First-principles data

NaTh3Bi2Sb2 in #166
functional: r2SCAN+rVV10
net magnetic moment μ: 0.00 μB per atom

LiBH4 in P42/nmc
functional: r²SCAN
net magnetic moment μ: 0.00 μB per atom

YB3O6 in Ibam
functional: r²SCAN
net magnetic moment μ: 0.00 μB per atom

InTiTaO6 in #77
functional: r²SCAN
net magnetic moment μ: 0.00 μB per atom

Na2Ba(O2)2 in #12
functional: r2SCAN+rVV10
net magnetic moment μ: 0.00 μB per atom

Ti8Nb2Al2Sn3 in #187
functional: r²SCAN
remark: the magnetic order is undecided
net magnetic moment μ: 0.03 μB per atom

NaBP2O7 in #13
functional: r2SCAN+rVV10
net magnetic moment μ: 0.00 μB per atom

ordered Ge0.5Si0.5Cl2 in #38
functional: r2SCAN+rVV10
net magnetic moment μ: 0.00 μB per atom

TlInS2 (thallium indium disulfide) in #140
functional: HSE06+D3
net magnetic moment μ: 0.00 μB per atom

ordered SrMg1.2Hg0.8P2 in #12
functional: r²SCAN
net magnetic moment μ: 0.00 μB per atom

Mg3Pd2AgH3 in #47
functional: r²SCAN
net magnetic moment μ: 0.00 μB per atom

RhBe2 in #63
functional: PBEsol
net magnetic moment μ: 0.00 μB per atom

SnSe2 (tin diselenide) in #137
functional: HSE06+D3
net magnetic moment μ: 0.00 μB per atom

LaTi2O5F in #62
functional: r²SCAN
net magnetic moment μ: 0.00 μB per atom

Cs2GeF6 (cesium hexafluorogermanate) in #225
functional: HSE06
net magnetic moment μ: 0.00 μB per atom

CsLaS2 in R-3m
functional: r²SCAN
net magnetic moment μ: 0.00 μB per atom

RbBiS2 in R-3m
functional: r²SCAN
net magnetic moment μ: 0.00 μB per atom

Sc2RuOs in #225
functional: r²SCAN
net magnetic moment μ: 0.00 μB per atom

KNbOBr4 in C2
functional: r2SCAN+rVV10
net magnetic moment μ: 0.00 μB per atom

NbSeS in #186
functional: LDA
net magnetic moment μ: 0.00 μB per atom

CsK2CuSi4 in #40
functional: r²SCAN
net magnetic moment μ: 0.00 μB per atom

Sc2RuSi in #225
functional: PBEsol
net magnetic moment μ: 0.00 μB per atom

SrAu2GeS4 in #23
functional: PBE
net magnetic moment μ: 0.00 μB per atom

fluorite-type lead dioxide
functional: r²SCAN
net magnetic moment μ: 0.00 μB per atom